DFT results

According to HSEsol, monoclinic Al35MoN36 (space group No. 8) (remark: the magnetic order is undecided) has a net magnetization of 0.04 μB per atom.
According to r²SCAN+rVV10, CaZn2Sb2 (space group P-3m1) has a net magnetization of 0.00 μB per atom.
At the DFT (r2SCAN) level, Ba4CeMn3O12 (space group R-3m) shows a net magnetization of 0.00 μB per atom.
According to DFT (r2SCAN), orthorhombic Ca2ZnAs2 (space group No. 36) has a net magnetization of 0.00 μB per atom.
According to DFT (r2SCAN), rhombohedral YNiAl4Ge2 (space group No. 166) has a net magnetization of 0.00 μB per atom.
At the DFT (r2SCAN) level, monoclinic BaP3 (space group No. 12) shows a net magnetization of 0.00 μB per atom.
According to DFT (r2SCAN), monoclinic YWN2 (space group No. 12) has a net magnetization of 0.00 μB per atom.
At the DFT (r2SCAN) level, orthorhombic BaTm2Te4 (space group No. 62) (remark: 4f moments left out) shows a net magnetization of 0.00 μB per atom.
According to r²SCAN+rVV10, CsKTe2 (space group P-62m) has a net magnetization of 0.00 μB per atom.
According to DFT (r2SCAN), rhombohedral RbScS2 (space group No. 166) has a net magnetization of 0.00 μB per atom.
At the DFT (r2SCAN) level, ScIn28Ga3O48 (space group P-1) shows a net magnetization of 0.00 μB per atom.
At the r²SCAN+rVV10 level, triclinic Ba15WP48 (space group No. 1) shows a net magnetization of 0.00 μB per atom.
At the r²SCAN+rVV10 level, MgIn2N2 (space group P63/mmc) shows a net magnetization of 0.00 μB per atom.
At the r²SCAN+D4 level, monoclinic TiSe3 (space group No. 11) shows a net magnetization of 0.00 μB per atom.
According to r²SCAN+rVV10, monoclinic Ag2HgSnTeSe3 (space group No. 8) has a net magnetization of 0.00 μB per atom.
According to DFT (r2SCAN), orthorhombic Pd4Au3 (space group No. 71) has a net magnetization of 0.00 μB per atom.